{"formula": "underdense amorphous InGaZnO4 of density 5.24 g/cm³", "case": "O atom (bonded to 1 In, 1 Ga and 1 Zn; 2.60 Å from the defect) at interstitial H (charge -1; as H on metal; nearest metals Zn at 1.8 Å, In at 1.9 Å, Zn at 2.7 Å, Ga at 2.7 Å and In at 2.8 Å)", "xc": "r2SCAN", "remark": "such values missed their lab check; a learned potential made the glass; usually not the lowest form at this charge; includes a lasting rearrangement of the glass", "NQCC C_Q for ¹⁷O [MHz]": 5.28, "electric-field-gradient (EFG) asymmetry η": 0.30}